Calculated properties

Li4OS (space group P-43m)
functional: PBE0@PBE
calculated minimum direct energy gap: 4.699 eV

tantalum(IV) selenide, two-dimensional crystal
functional: PBEsol
wavenumber of the lowest-lying optical phonon at the Brillouin zone centre (negative if imaginary): 154.9 cm-1

Hg2SSe (space group P-4m2)
functional: PET-MAD-S 1.6 (machine-learned potential)
volume: 27.9 A^3/atom

KScHf$_2$O$_6$ (space group No. 123)
functional: PBE
remark: doubtful
directional harmonic mean hole mass ⟨1/m$_h$*⟩⁻¹: 1.227 m_e

1T-chromium diselenide
functional: rVV10
density of electronic states g(E) within roughly 0.2 eV on either side of the Fermi level: 0.600 states/eV per atom
avg. Fermi velocity v$_F$: 3.675 10⁵ m/s
spin polarization near the Fermi level: 66.71 %
highest spin moment of any atom: 2.418 μ_B

Ba$_3$TiMn$_2$O$_9$ (space group No. 35)
functional: PBE+U
volume: 12.9 A^3/atom

cubic perovskite CsCaF3 (space group Pm-3m), +1% biaxial strain in the (001) plane
functional: LDA
remark: doubtful
directional harmonic mean hole mass ⟨1/m$_h$*⟩⁻¹: 3.528 m_e

Bi2SbSe3 (space group P-3m1)
functional: PBEsol
density of electronic states g(E) within roughly 0.2 eV on either side of the Fermi level: 0.534 states/eV per atom

CaPbHf$_2$O$_6$ (space group No. 25)
functional: PBEsol
remark: doubtful
ΔH$_f$: -3.03 eV per atom

HfTaSe$_2$Te$_2$, two-dimensional crystal
functional: PBEsol
ΔH$_f$: -0.76 eV per atom

SnPtS2Se2 (space group Pm)
functional: r2SCAN+D3(BJ)
calculated minimum direct energy gap: 1.367 eV

tetragonal strontium zirconium trioxide (space group No. 140), +2.4% biaxial strain in the (001) plane
functional: rigid-ion Morse (force field)
strain energy E$_s$: 15.99 meV per atom
average in-plane normal stress (+ tensile, − compressive): 7.223 GPa